Computed values

Compound & Symmetry & Functional & Remark & Electron effective mass [electron masses] \\
\hline
triclinic C18H15IF3NO & P1, triclinic & rVV10 & doubtful: the cell isn't fully relaxed & 2.55 \\